First-principles data

Crystal & Symmetry & System & Method & Remark & Result \\
\hline
cyclo[C(CH3)(O)CHCHCHCH] adsorbed on Pt(111) & - & - & optB88-vdW//rev-vdW-DF2 & the same calculation in rev-vdW-DF2 missed its lab check & formation energy E$_{f}$ with respect to gaseous CH$_{4}$, H$_{2}$O and H$_{2}$ 5.65 eV \\
gas-phase dissociative ionization e⁻ + HfCl(OMe)2 → Hf(OMe)2⁺ + Cl + 2 e⁻ & - & - & CCSD(T)//ωB97X-D3(BJ) & not checked against measurements & thermodynamic threshold (T = 0 K) 11.31 eV \\
the reaction SiHN(C(CH3)(NCH3))(CH3)* → SiN(C(CH3)(NCH3))(CH3)* + H* on Si-terminated IrSi(011) (axes b < a < c) & - & - & optB88-vdW//rev-vdW-DF2 & the same calculation in rev-vdW-DF2 missed its lab check & E$_{TS}$ − E$_{IS}$, with the adsorbed reactant as initial state 0.72 eV \\
h-BN on monolayer MoS2 & - & mean line of the regular S atoms inside the monolayer MoS2 in a stack & r²SCAN ΔSCF on HSE06+D3(BJ) geometries & one small model of the interface & core-level S 2p3/2 binding energy (from the valence band maximum of monolayer MoS2, calibrated to one measured line) 161.03 eV \\
wurtzite-structure Al$_{0.67}$Sc$_{0.33}$N with 8.33% of its cation sites occupied by Y & - & (0001)-oriented film at +1% biaxial strain, single Al$_{28}$Sc$_{16}$Y$_{4}$N$_{48}$ special quasirandom structure & LDA & not checked against measurements & cell parameter a 3.343 Å; lattice parameter c 4.848 Å \\
the gas-phase dissociative ionization e⁻ + GeH2(SMe2) → GeH(SMe2) + H⁺ + 2 e⁻ & - & - & ωB97M-V//ωB97X-D3(BJ) & not checked against measurements & thermodynamic threshold (T = 0 K) 16.43 eV \\
sulfur–potassium neutral-atom pair in isolation & - & lowest potential curve found, separated-atom asymptote set to zero & scalar-relativistic LDA & not checked against measurements & interatomic potential energy U(r) at r = 1 Å 80.32 eV; interatomic potential energy U(r) at r = 1.1 Å 50.57 eV; interatomic potential energy U(r) at r = 1.2 Å 32.21 eV; interatomic potential energy U(r) at r = 1.3 Å 20.89 eV; interatomic potential energy U(r) at r = 1.4 Å 13.90 eV; interatomic potential energy U(r) at r = 1.5 Å 9.176 eV \\
HCl-covered rutile TiO$_{2}$(110) (3.5 HCl/nm², initially bare) & - & reaction HCl(g) → HCl(surface, split or whole), 1.15 nm^2 surface supercell & RPBE//r²SCAN+rVV10 & not checked against measurements; a rebuilt layer, which a real surface needn't reach; sensitive to the slab's thickness & ΔE$_{r}$ averaged over coverage from 0 to this value -0.48 eV; ΔE$_{r}$ averaged over the coverage interval starting at 2.6 nm⁻² and ending at this coverage -0.31 eV \\
InP & F-43m & extrinsic stacking fault on (111) & PBEsol on r²SCAN geometries & not checked against measurements & fault energy per unit area 18.4 mJ/m² \\
a-SiO$_{2}$ (4.1 OH/nm²) & - & reaction O-H* + TaCl5 → O-TaCl4* + HCl at a full inhibitor layer of (dimethylamino)trimethylsilane (bound by SiMe3(NMe2) + H* → SiC3H9* + C2H7N; 2.8 per nm²), less one molecule per cell,, surface cell area 1.45 nm², p = 10 Pa & transition-state theory on ωB97M-V//r²SCAN+rVV10 & not checked against measurements; one patch of a glass that a learned potential made; the slab has a lower form; with estimated vibrations & Arrhenius activation energy at 400 °C, relative to the adsorbed state 0.94 eV; lg(k/s⁻¹) for the reaction starting from the adsorbed state, 400 °C 6.2; log10(k_−1/s⁻¹) for the reverse step at 400 °C 8.2; E$_{a}$ for desorption of the gaseous product (Arrhenius, 400 °C) 0.25 eV; lg(k$_{des}$/s⁻¹) for gaseous product desorption, T = 400 °C 12.3; log10 of the reactive sticking probability at 400 °C -4.2 \\
decomposition of surface-bound CHCHCHCCH to surface-bound CHCHCHC and CH on silicon-terminated CoSi$_{2}$(111) & - & - & optB88-vdW//rev-vdW-DF2 & the same calculation in rev-vdW-DF2 missed its lab check; the surface itself rearranges & E$_{TS}$ − E$_{IS}$, with the adsorbed reactant as initial state 2.03 eV \\
O interstitial at the asymmetric Σ27 (1 $\bar{4}$ 1)/($\bar{1}$1 $\bar{4}$ 5) grain boundary in bcc Mo (θ = 35.4°) & - & number 74 of 87 candidate sites, most stable first, ranked by a machine-learned force field, solute areal density 0.79 nm⁻² & PBEsol & not checked against measurements & segregation energy vs. lowest-energy bulk site in Mo (E$_{seg}$ < 0: bound) -0.37 eV \\